First-principles data

## single H atom bound to the Si-terminated tetragonal MoSi2(112) slab already carrying 16.9 F adatoms per nm², 1.24 nm² cell
r2SCAN+rVV10//rev-vdW-DF2 results
remark: the same calculation in rev-vdW-DF2 missed its lab check on clean surfaces; the surface itself rearranges; may include a further rebuilding of the surface
formation energy with H2(g) as the reference state: -0.11 eV
E_ads − E_ads(clean surface), positive if weaker: 0.51 eV

## Mo(CH3C(O)CC(CH3)O) adsorbed on Mo(110)
optB88-vdW//rev-vdW-DF2 results
remark: the same calculation in rev-vdW-DF2 missed its lab check
ΔE_form (ref. Mo(s), CH4(g), H2O(g), H2(g)): 3.62 eV

## RuF on the (0001) surface of ruthenium precovered with 3.9 carbon atoms per nm², 1.02 nm² cell
rev-vdW-DF2 results
remark: this method missed its lab check on clean surfaces; the search may have missed a lower arrangement of the layer
reaction energy of formation from solid ruthenium, gaseous HF and gaseous H2: 0.40 eV
E_ads − E_ads(clean surface), positive if weaker: 0.15 eV

## cyclo[C(CHCH)CHCHCHCH](ads) on Rh(211)
rev-vdW-DF2 results
remark: this method missed its lab check
formation energy with CH4(g) and H2(g) as reference states: 5.62 eV

## F occupying the oxygen site in a-InGaZnO4, at an O site originally bonded to Ga at 1.90 Å, Zn at 2.13 Å, In at 2.18 Å, In at 2.25 Å, Fermi level at the conduction band minimum, against ½F2 and ½O2
HSE06 (relaxed in HSE06) results
remark: a learned potential made the glass; not checked against measurements; one site in one model
E_form, charge state +1: -0.70 eV
E_form, charge state -1: 0.34 eV

## SiN/Ir(211)
RPBE//rev-vdW-DF2 results
remark: the same calculation in rev-vdW-DF2 missed its lab check
formation energy (gas-phase references: NH3, SiH4, H2): -0.92 eV

## Mo(HCl)NCl/β-Mo2N(001) (mixed Mo/N termination)
optB88-vdW//rev-vdW-DF2 results
remark: the same calculation in rev-vdW-DF2 missed its lab check
ΔE_form (ref. Mo(s), HCl(g), NH3(g), H2(g)): -1.73 eV

## O at an interstitial site in amorphous In-Ga-Zn oxide (In:Ga:Zn = 5:1:6 at. ratio), at a site where it rests at charge 0 as a peroxide ion, with O bonded to Zn at 1.97 Å, Zn at 1.99 Å, and O bonded to In at 2.15 Å, In at 2.24 Å, Fermi level at the conduction band minimum, against ½O2
HSE06 (relaxed in HSE06) results
remark: a learned potential made the glass; not checked against measurements, and a related check on crystals missed; one site in one model
E_form, charge state 0: 0.87 eV
E_form, charge state -1: 0.87 eV
E_form, charge state -2: -0.04 eV

## CH3C(CH)N adsorbed on CoSi(100) exposing both Co and Si atoms
RPBE//rev-vdW-DF2 results
remark: the same calculation in rev-vdW-DF2 missed its lab check
formation energy (gas-phase references: CH4, NH3, H2): 4.23 eV

## cyclo[C(CH2)CCHCHCH] adsorbed on Si-terminated ZrSi2(021) (axes c < a < b)
optB88-vdW//rev-vdW-DF2 results
remark: the same calculation in rev-vdW-DF2 missed its lab check
formation energy with CH4(g) and H2(g) as reference states: 5.58 eV

## an O vacancy near the interface of orthorhombic Hf0.5Zr0.5O2(100) on amorphous SiO2, 0.7 Å into the orthorhombic Hf0.5Zr0.5O2 from interface 1, at a site bonded to 1 Hf + 1 Zr, Fermi level at the VBM of orthorhombic Hf0.5Zr0.5O2, against O2 molecules
r²SCAN results
remark: one site in one model; not checked against measurements
E_form(q = +2): -1.04 eV
E_form(q = +1): 2.54 eV
E_form(q = 0): 6.65 eV

## SiF3 adsorbed on Si-terminated C49-TiSi2(021) (axes a < c < b)
rev-vdW-DF2 results
remark: this method missed its lab check
formation energy (gas-phase references: HF, SiH4, H2): -4.46 eV

## adsorbed CHCHCH on Al-terminated θ-CuAl2(001)
RPBE//rev-vdW-DF2 results
remark: the same calculation in rev-vdW-DF2 missed its lab check
formation energy with CH4(g) and H2(g) as reference states: 3.69 eV

## single O2 molecule in an interstitial position in amorphous 5:1 In-Zn oxide, at a site beside a void where it rests at charge 0 as a triplet O2 molecule, with O bonded to no metal, and O bonded to no metal, Fermi level at the conduction band minimum, against O2 gas
HSE06 (relaxed in HSE06) results
remark: a learned potential made the glass; not checked against measurements, and a related check on crystals missed; without dispersion; one site in one model; includes a lasting rearrangement of the glass
E_form, charge state -2: 0.71 eV

## substitutional F at the O site in a-InGaZnO with In:Ga:Zn = 3:2:1, at an O site originally bonded to In at 2.08 Å, In at 2.13 Å, In at 2.27 Å, Fermi level at the conduction band minimum, against ½F2 and ½O2
DD-PBE0 results
remark: a learned potential made the glass; not checked against measurements; one site in one model
E_form, charge state +1: -0.97 eV
E_form, charge state -1: -0.77 eV